Computed values

crystal, symmetry, method, real part of the dielectric constant at a wavelength of 633 nm, ε″(633 nm)
Ti2PtAgAl2, P-6m2, r2SCAN, -0.63, 20
Pd2AuAs, Cmcm, r2SCAN, -4.9, 19